Calculated properties

* Pt replacing one Si atom in the outermost atomic layer of the Si-terminated (112) surface of tetragonal MoSi2: RPBE on rescaled rev-vdW-DF2 geometries (remark: the same calculation in rev-vdW-DF2 missed its lab check on pure metals) substitution energy of Pt for Si relative to bulk Pt and bulk Si 0.29 eV, solute segregation energy (zero at the corresponding site 4.4 Å deep, negative where this site is more stable) -1.82 eV
* Ge in place of one Si atom 1.6 Å below the Ni/Si-terminated NiSi(010) surface, axes b < a < c: RPBE on rescaled rev-vdW-DF2 geometries (remark: the same calculation in rev-vdW-DF2 missed its lab check on pure metals) substitution energy of Ge for Si relative to bulk Ge and bulk Si 0.60 eV, solute segregation energy (zero at the corresponding site 5.0 Å deep, negative where this site is more stable) 0.07 eV